Computed values

Crystal	Symmetry	System	Functional	Remark	E_form [eV atom⁻¹]
Sr2S3	P-1	-	optB88-vdW	-	-1.9
CdLiPS4	I-4	-	TPSS	doubtful: it includes the strain energy of another functional's geometry	-0.6
AgAlSiSe4	I-4	-	DFT-r2SCAN	-	-0.6
FeGaSi2	Cmcm	-	SevenNet-0 (machine-learned potential)	-	-0.3
Co4Rh	I4/m	-	DFT (LDA)	doubtful: it includes the strain energy of another functional's geometry	0.1
Bi3TlCs4	Pmm2	-	DFT-PBEsol	-	-0.3
K2SiAsP	Ima2	-	PET-OMAD-S (machine-learned potential)	-	-0.5
Mo2Ba4SO7	C2/m	-	DFT-PBEsol	-	-2.3
Sn5Si4C3	Pm	-	DFT-r2SCAN	-	0.5
Zn2Cr4CS	P-3m1	-	DFT-r2SCAN	not the ground state; doubtful: it relaxed to a cell whose proportions differ from the given one's by over 8%	0.0
Y2FeCoGe4	P1	-	DFT-PBEsol	-	-0.7
PbAt2	P63mc	-	r2SCAN+rVV10	-	-0.8
Au6PdCoMn	Cm	-	r2SCAN+rVV10	doubtful: it includes the strain energy of another functional's geometry	-0.1
Cr4PtPd2Ni3	P4mm	-	MACE-MPA-0 (machine-learned potential)	not the ground state	0.1
In2Ag4Ca3	C2/m	-	vdW-DF	doubtful: it includes the strain energy of another functional's geometry	-0.3
Ti3RuZn2	I4/mmm	I4/mmm order with 67% unlike pairs	PET-OMat-S (machine-learned potential)	-	-0.3